First-principles data

Q: What does LAK on r2SCAN geometries give for an O atom (neighbours Zn at 1.95 Å (which has 3 O), Zn at 1.98 Å (3 O), In at 2.18 Å (6 O), In at 2.23 Å (5 O); 2.84 Å from the defect) at an O vacancy (charge +1; the missing O was bonded to 1 In, 1 Ga and 2 Zn; nearest metals Zn at 1.9 Å, Zn at 1.9 Å, In at 2.2 Å, Ga at 2.9 Å and Ga at 3.6 Å) in amorphous InGaZnO_x (In/Ga/Zn molar ratio 1/1/2) (remark: not checked against measurements; a learned potential made the glass; it may ionize in a larger cell; this form is never the stable one in HSE06)?
A: The ¹⁷O isotropic hyperfine coupling constant is -60.8 MHz, the principal ¹⁷O HFCC (smallest in magnitude) is -51.2 MHz, the oxygen-17 principal hyperfine parameter A of intermediate magnitude is -51.4 MHz and the largest-magnitude principal value of the ¹⁷O hyperfine tensor is -79.7 MHz.

Q: What does PBE0-D3(BJ)//ωB97X-D3(BJ) give for dissociative electron attachment to gas-phase Zn(SH)2 producing Zn(SH)⁻ and SH (remark: not checked against measurements)?
A: The thermochemical threshold Eth(0 K) is 1.85 eV.

Q: What does RPBE//r2SCAN+rVV10 give for the etch step *Ir + *Cl → IrCl(g) (the Ir is an adatom, and takes Cl from the terrace) on Ir(111) with 1.0 Cl per nm² on its terrace (1.02 nm² cell) (remark: not checked against measurements; the open-shell product is less sure)?
A: The desorption energy (E_des) of the gas-phase product is 3.96 eV and the product desorption energy, starting from its lowest-energy adsorption mode found is 4.88 eV.

Q: What does ωB97M-V//ωB97X-D3(BJ) give for the gas-phase dissociative ionization e⁻ + ZnEt(SH) → ZnEt + SH⁺ + 2 e⁻ (remark: not checked against measurements)?
A: The thermochemical threshold Eth(0 K) is 14.06 eV.

Task: estimate the HSE06 ΔSCF on r2SCAN+rVV10 geometries result for a surface O atom (bonded to 2 H and Hf; donating an H bond to O; 0.4 Å above the adsorbate-free surface's top heavy atom) beside reacted EtCOOH (split into C3H5O2 (on Hf) and H (on O)) on HfO2(-111) (monoclinic, hydroxylated, 2.3 terminal OH nm⁻² + 2.3 bridging OH nm⁻²) (surface coverage 0.76 nm⁻²) (remark: its lab check passed, but had no case like this; other products may be lower).
Answer: O 1s binding energy (referenced to the vacuum level of the adsorbate-free surface, calibrated to one measured line) 538.49 eV and O 1s CLS relative to the substrate component 3.29 eV

Task: estimate the r2SCAN with semicore states result for a Ga atom (bonded to 5 O at 1.85 to 2.22 Å) in amorphous InGaZnO_x (In/Ga/Zn molar ratio 2/2/1) (pristine structure from quench run 5) (remark: such values missed their lab check; a learned potential made the glass).
Answer: ⁷¹Ga quadrupolar coupling constant C_Q -12.4 MHz

Q: What does RPBE ΔSCF on r2SCAN+rVV10 geometries give for a C atom (bonded to 2 H and 2 C) of gaseous N,N-dimethylpropylamine (NMe2Pr) (gas phase, single molecule)?
A: The EB(C 1s) (E_vac = 0, calibrated to one experimental line) is 290.42 eV and the carbon 1s core-electron binding energy shift (ΔCEBE) from C bonded to 4 H in gaseous CH4 is -0.42 eV.

Task: estimate the HSE06 + Boltzmann transport with a constant mean free path result for ScAg2In [Fm-3m] (r2SCAN structure) (remark: not checked against measurements).
Answer: orbital magnetoresistance with the field perpendicular to the current (three-axis average, field × mean free path = 100 T nm) 1.4 %, orbital magnetoresistance with the field perpendicular to the current (three-axis average, field × mean free path = 1000 T nm) 51 %, orbital contribution to the longitudinal magnetoresistance at Bλ = 100 T nm, averaged over x, y and z 0.81 % and orbital contribution to the longitudinal magnetoresistance at Bλ = 1000 T nm, averaged over x, y and z 12 %

Q: What does HSE06 (partly with r2SCAN force constants) + T-matrix and Boltzmann transport give for Mn on C's site in 3C-SiC [F-43m] (charge +1, 2 unpaired electrons, Mn relaxed off the site, like an interstitial beside a vacancy, no free-carrier scattering, 1e20 defects/cm³) (remark: the same calculation in r2SCAN missed its lab check on dopants that give free carriers; the defect's scattering is probably a little low; leaves out scattering by the defect's spin or reorientation; may not be converged in the phonon mesh; from a small supercell, whose images affect the defect strongly)?
A: The lattice thermal conductivity at 300 K with defect scattering from force-constant changes only is 230 W/m-K.

Task: estimate the B2GP-PLYP-D3(BJ)//ωB97X-D3(BJ) result for the gas-phase ion-pair formation e⁻ + InMe(NH3) → InMe⁻ + NH3⁺ + e⁻ (remark: not checked against measurements).
Answer: thermochemical threshold Eth(0 K) 10.27 eV

Q: What does ωB97M-V//ωB97X-D3(BJ) give for gaseous HfF4(SMe2) (name: (dimethyl sulfide)tetrafluorohafnium)?
A: The energy change on geometry relaxation after vertical ionization of the neutral (cation breaks into loosely associated fragments) is -1.18 eV.

Task: estimate the r2SCAN meta-GGA result for the Σ59 (7-13)[11-2] symmetric tilt grain boundary in rock-salt TiN (remark: not checked against measurements).
Answer: grain boundary energy per unit area 2.376 J m⁻² and V_exc per unit area 0.65 angstrom

Task: estimate the r2SCAN with a full core hole result for an O atom (neighbours Ga at 1.92 Å (which has 5 O), In at 2.08 Å (6 O), In at 2.11 Å (6 O)) in amorphous InGaZnO_x (In/Ga/Zn molar ratio 2/1/1) (sample 4, generated by quenching, no defect introduced, smeared by 1 eV, energy axis anchored to the peak position measured for ZnO) (remark: such values missed their lab check; a learned potential made the glass).
Answer: oxygen K-edge photoabsorption onset (defined by σ reaching 0.25 Mb) 531.33 eV, centroid energy of the O K-edge absorption spectrum between 528 and 548 eV 538.78 eV, energy of the 1st of 3 peaks in the oxygen K-edge X-ray absorption spectrum 533.4 eV, O K-edge XAS peak position (peak 2 of 3) 538.6 eV and energy of the 3rd of 3 absorption maxima at the oxygen K edge 544.8 eV

Q: What does RPBE//r2SCAN+rVV10 give for the etch step *MoF4 + *F → MoF5(g) (the Mo is an adatom, and takes F from the terrace) on Mo(110) with 0.9 F per nm² on its terrace (1.12 nm² cell) (remark: not checked against measurements; the open-shell product is less sure)?
A: The highest overall barrier between any state and a later state, with the desorption step counted is 3.07 eV.

Task: estimate the r2SCAN+rVV10 result for a single Ru adatom on 1 ML pseudomorphic Mo/W(110) (remark: not checked against measurements; the added element's arrangement is assumed).
Answer: adatom migration barrier for hopping in the most favourable direction 0.741 eV

Task: estimate the r2SCAN meta-GGA result for the polar Pca2₁ phase of HfO2 with 6.25 cat.% Al and compensating vacancies on 1.56% of O sites, the Al filling adjacent cation planes perpendicular to b in turn (Hf30Al2O63 cell at its equilibrium lattice parameters) (remark: not checked against measurements).
Answer: computed bandgap energy (counting any defect levels) 4.39 eV

Task: estimate the r2SCAN+rVV10 result for MoCl5 adsorbed on alpha-cristobalite SiO2(101) with 4.9 surface Si-H sites/nm² (1.63 nm² surface unit cell).
Answer: d(Mo_ads–O_surf), shortest 3.57 angstrom, relative lengthening of the molecule's most elongated Mo-Cl bond upon adsorption 4 % and net Bader charge of the adsorbed molecule -0.01 e

Task: estimate the r2SCAN on HSE06 geometries result for Nb on a lattice site (NbSi) in Si (charge 0, spin 1/2, about D2d symmetry, nucleus: Nb with 4 Si at 2.51 to 2.52 Å, part of the defect and with the most spin) (remark: not checked against measurements).
Answer: CQ(⁹³Nb) -34.1 MHz

Task: estimate the HSE06 hybrid DFT result for an O_3≡Si• defect near the SiO2/Si(001) interface (model 2) (2.6 Å into the amorphous SiO2 from interface 1, total charge +1, reaction: Si-H + H on an anion → bare Si + H2) (remark: one path at one site in one model; this method missed its lab check).
Answer: TS energy vs. isolated DB⁰ + H2(g) + h⁺ at the Si VBM 0.16 eV and energy of the final state with respect to the bare neutral dangling bond, a free H2 molecule and a hole at the silicon valence band maximum -0.15 eV

Task: estimate the RPBE on r2SCAN geometries result for Ni substituting for Zr (NiZr) in ZrN [Fm-3m] (rich limits from the elemental reference phases or the onset of spontaneous vacancy formation, neglecting secondary compound phases) (remark: not checked against measurements).
Answer: solution energy of Ni under Zr-rich conditions, relative to bulk Ni 3.06 eV and solution energy of Ni under N-rich conditions, relative to bulk Ni 1.08 eV

Task: estimate the optB88-vdW//rev-vdW-DF2 result for atomic Cl adsorbed on Mo/N-terminated β-Mo2N(001) (remark: the same calculation in rev-vdW-DF2 missed its lab check on binding energies).
Answer: harmonic-oscillator adsorption free energy at 10 Pa, 200 °C -3.23 eV, harmonic-oscillator adsorption free energy at 10 Pa, 300 °C -3.03 eV and harmonic-oscillator adsorption free energy at 10 Pa, 400 °C -2.83 eV

Task: estimate the HSE06 hybrid DFT result for the C-C pair (CN–CN) in Si2N2O [Cmc21] (charge +1, spin 1/2, about C1 symmetry, nucleus: Si with 1 O at 1.61 Å, 2 N at 1.72 Å and 1 C at 1.87 Å, 1.87 Å from the atom with the most spin) (remark: this charge is never the stable one; the isotropic part lacks core polarization).
Answer: A_iso(²⁹Si) 28.3 MHz and ²⁹Si dipolar hyperfine coupling T (A∥ = a_iso + 2T) 1.50 MHz

Task: estimate the B3LYP-D4/C-PCM result for the Zr(OH)3-OZr(OH)3 cluster model of ZrO2 at the third transition state of zirconium–oxygen bond scission by H2PO4⁻ in water (3 further explicit waters, etchant at 1 mol/L, a path on which the metal first binds the new group; at this point: Zr-O forms).
Answer: internuclear distance of the scissile Zr–O bond to the leaving group 2.174 angstrom, magnitude of the imaginary vibrational frequency 79 cm-1, forming Zr–O bond distance 3.101 angstrom and entering group–reaction centre–leaving group angle 82 deg

Task: estimate the DFT-LDA result for layered hexagonal (held flat) AlN with Ca on 8.33% of the cation sites and Si on 8.33% of the cation sites (clamped to the wurtzite phase's (0001) plane at 0% biaxial strain, one quasi-random Al40Ca4Si4N48 cell) (remark: not checked against measurements).
Answer: lattice parameter a 3.124 angstrom and lattice constant c 4.412 angstrom